Calculations on an O atom (bonded to 1 In, 1 Ga and 2 Zn; to 1 In, 1 Ga and 1 Zn without the defect; 3.53 Å from the defect) at interstitial H (charge -1; as a hydroxyl; nearest metals Ga at 2.5 Å, Zn at 2.7 Å, In at 2.8 Å, Ga at 3.4 Å and Zn at 3.6 Å) in amorphous In-Ga-Zn oxide (In:Ga:Zn = 1:1:4) with r2SCAN (remark: such values missed their lab check; a learned potential made the glass; metals trap two of the electrons, and in HSE06 such forms are almost never as stable as charge +1; includes a lasting rearrangement of the glass; the sign means little, as η is near 1) yield a C_Q(¹⁷O) of -2.64 MHz and an EFG tensor asymmetry of 0.92.

With r²SCAN+rVV10, we obtain for Mo(C6H6)2 adsorbed on amorphous Si$_3$N$_4$ surface with 4.3 NH$_2$ nm⁻² and 4.3 NH nm⁻² (lateral cell area: 1.16 nm²) (remark: not checked against measurements; a structure isn't fully relaxed; one patch of a glass that a learned potential made; the slab has a lower form) a non-dissociative adsorption energy (negative if bound) of -0.83 eV.

With r2SCAN, we obtain for the $\mathrm{H_{i}}$-$\mathrm{N_{P}}$ complex in zinc-blende gallium monophosphide (energetically preferred configuration in each charge state) (remark: not checked against measurements) a (0/1−) charge transition level above the VBM of 1.53 eV, a pressure coefficient of ε(0/-1) − E$_V$ of -75 meV/GPa and a pressure dependence of the (0/-1) level depth below E$_C$, d(E$_C$ − E$_T$)/dP of 56 meV/GPa.

Calculations on the etch step (*Ge)SiH2F + H2O(g) → *GeH + SiH2F(OH)(g) (H2O breaking the last Si-Ge back bond) on (111) surface of germanium with every outermost atom terminated by a single hydrogen atom (periodic slab with a lateral area of 1.25 nm²) with HSE06-D3(BJ)//r²SCAN+rVV10 (remark: its k-points omit Γ, so the gap may be too wide) yield a calculated gap between the highest occupied and lowest unoccupied levels of the thin slab before reaction, including surface states of 1.82 eV, a slab HOMO energy vs. vacuum before the reaction step of -4.96 eV, an E$_{LUMO}$ − E$_{vac}$ of the slab before reaction of -3.14 eV, a calculated energy gap E$_g$ of the thin slab with its surface states at the transition state of 1.79 eV, a calculated electronic gap of the thin product slab (surface states included, no gas-phase products present) of 1.82 eV and a highest occupied energy level of the slab relative to vacuum after the reaction step and removal of any gaseous product of -4.87 eV.

With RPBE on rescaled rev-vdW-DF2 geometries, we obtain for In-doped stepped Ru(10$\bar{1}$5) (one dopant atom on the Ru site 3.9 Å below the surface) (remark: the same calculation in rev-vdW-DF2 missed its lab check on pure metals) a substitution energy of In for Ru (In referenced to gas-phase InH$_3$ minus 3/2 H$_2$, Ru to solid Ru) of -0.73 eV.

Calculations on a vacancy of Hf next to a vacancy of O in HfO2 [Pca21] (charge -3, spin 1/2, on the O site with 3 Hf at a mean 2.10 Å, about C1 symmetry, nucleus: Hf with 7 O at 2.04 to 2.27 Å, 3.52 Å from the atom with the most spin) with HSE06 (remark: hardly checked against measurements for such a metal; the electron may be partly the host's own; the orbital term is left out, and may be large; the isotropic part lacks core polarization) yield a hafnium-177 hyperfine interaction tensor eigenvalue closest to zero of 26.9 MHz, a hafnium-177 hyperfine interaction tensor eigenvalue with the middle absolute value of 28.1 MHz and a principal component of A(¹⁷⁷Hf) with the largest absolute value of 29.6 MHz.

With r²SCAN+rVV10//rev-vdW-DF2, we obtain for HMe-amd adsorbed on Al/Co-terminated CoAl(110) (HMe-amd: N,N'-dimethylacetamidine) (remark: the same calculation in rev-vdW-DF2 missed its lab check; the slab's lower magnetic state isn't used) a surface binding energy of the adsorbate, E$_b$ (negative if bound) of -2.18 eV and a formation energy E$_f$ with respect to gaseous CH$_4$, NH$_3$ and H$_2$ of 2.97 eV.

Calculations on wurtzite-type Al$_{0.67}$Sc$_{0.33}$N with indium substituted on 12.5% of the cation sites (zero pressure, single Al$_{26}$Sc$_{16}$In$_6$N$_{48}$ SQS realization, uniform (no nucleation or domain walls) switching through the layered hexagonal structure) with HSE06 on r²SCAN+rVV10 geometries (remark: not checked against measurements) yield a transition-state energy for polarization switching, relative to the initial polar state of 113.1 meV per formula unit.